Calculated properties

compound	space group	system	theory	remark	result
Hf2CrMn3	R-3m	+1.5% uniaxial strain along [1-100]	r²SCAN	doubtful; without LO-TO splitting	top zone-centre optical mode 337 cm^-1
Sc4TiO4	No. 87	constrained to the Sc4TiN4 lattice	LDA	-	electronic density of states near the Fermi level (within about 0.2 eV) 0.656 states/eV per atom
TeP2O6F2	P-3	+0.5% biaxial strain in the (0001) plane	rVV10	-	calculated E_gap 3.6 eV
KTiF2Br2	No. 123	-	SevenNet-0 (machine-learned potential)	-	highest Γ-point phonon frequency of the simulation cell 384.9 cm^-1
ordered AlP0.6As0.4	No. 8	pressure: 2 GPa	GGA-PBEsol	without LO-TO splitting	top zone-centre optical mode 443 cm^-1
Sc2RuCd2	I4/mmm	-	GGA-PBEsol	without LO-TO splitting	top zone-centre optical mode 290 cm^-1
ScPdSn	No. 216	constrained to the ScNiSn lattice	r²SCAN	-	mean nearest-neighbour distance 2.656 Å; average distance from the Pd site to its 8 nearest neighbors 2.656 Å
PdNiAuSn	No. 119	-	rev-vdW-DF2	-	V/N 16 Å³ per atom